Calculations on the Nb_W defect in TaWMoN₃ [No. 146] (+0.75% biaxial strain in the (0001) plane, 1/4 doping) with GGA-PBE yield an a-axis lattice constant of 5.068 angstrom, a cell parameter along the c axis of 8.587 angstrom, a mean dopant-site bond length (CN = 6) of 2.231 angstrom and a change in cell volume per atom of 0.117 %.
Calculations on the (11-20) surface of InGa3AlP5 [R3m] (7.8 Å film) with PET-OMAD-S (machine-learned potential) yield a γ_surf of 0.82 J/m^2.
Calculations on Sn3PbGe4Si4 [Cm] with MACE-MPA-0 (machine-learned potential) yield an E_form of 0.13 eV per atom.
Calculations on ThCr2Si2-type BaFe₂As₂ (101) (slab thickness = 3.7 Å) with GGA-PBEsol yield a γ_surf of 1.13 J/m^2.
With PBE0@PBE, we obtain for the N_O defect in La₂YAlO₆ [No. 148] (8.33% N-doped) a computed maximum bandgap in the neighbourhood of the Fermi energy of 3.760 eV, a computed gap between the highest occupied and lowest unoccupied levels of 2.429 eV, a total spin magnetic moment of the cell of 1 μ_B and a highest spin moment of any atom of 0.262 μ_B.
Calculations on the Zn_Ni defect in Pt₃NiAl₄ [No. 146] (1 in every 4 substituted) with MACE-MPA-0 (machine-learned potential) yield a substitution energy of 1.03 eV.
With MACE-MPA-0 (machine-learned potential), we obtain for the V_O× defect (site 6 of 6) in ordered Zr₀.₇₅Hf₀.₂₅O₂ [No. 38] (vs. pure elements, 24 atoms/cell) an E_form of 5.70 eV.
With r²SCAN, we obtain for ordered Hf₁.₅Ti₀.₅NbN₃ (100) [No. 12] (slab thickness = 6.7 Å) a workfunction of 2.26 eV.
With r²SCAN, we obtain for the Ga_In defect (7-fold site) in Pt₃In₇ [No. 229] (7.14% Ga-doped) (remark: doubtful) a density of states N(E) averaged over approximately E_F ± 0.4 eV of 0.272 states/eV per atom.
Calculations on a neutral As-on-Sb antisite (next to 4 Ga) in Ga2AlAsSb2 [Imm2] (30-atom cell, from the pure elements) with SCAN (remark: doubtful: it includes the strain energy of another functional's geometry) yield an E_form of -0.40 eV.
Calculations on BaCd [No. 221] with GGA-PBE yield a density of states N(E) averaged over approximately E_F ± 0.4 eV of 0.853 states/eV per atom, a Γ-point frequency of the computational cell's topmost phonon branch of 81.41 cm^-1, an unscreened plasma energy averaged over polarisation directions of 4.396 eV and a product of resistivity and electron mean free path, averaged over directions of 16.46 10⁻¹⁶ Ω m².
With GGA-PBE, we obtain for a (11-20) film of CaAl₂Si₂ (thickness ≈ 8 Å, Sr substituted for the outermost Ca) an ionization potential of 3.47 eV.
With SevenNet-l3i5+D3(BJ) (machine-learned potential), we obtain for the Al_Ga× defect (site 1 of 2) in InGaAlN₃ [No. 156] (vs. pure elements, 36 atoms/cell) an E_form of -1.74 eV.
With GGA-PBEsol, we obtain for the (110) surface of B2 NiAl [Pm-3m] (8.1 Å film) a γ_surf of 1.81 J/m^2.
Calculations on InGaAlP₃ (010) [No. 8] (slab thickness = 8.0 Å) with GGA-PBE yield a γ_surf of 0.70 J/m^2.
With GGA-PBEsol, we obtain for W₂CoB₂ (100) [No. 71] (slab thickness = 4.7 Å) a mean nearest-neighbour distance of 2.047 angstrom, a vertical distance between the film's topmost and bottommost nuclei of 3.085 angstrom and a minimum interatomic distance of 1.814 angstrom.